Within r²SCAN, tetragonal Cu1 Ni5 (space group P4/mmm, tetragonal) is found to have a states at the Fermi level per eV per atom of its element (Ni 3d) of 1.19 and a states at the Fermi level per eV per atom of its element (Cu 3d) of 0.23.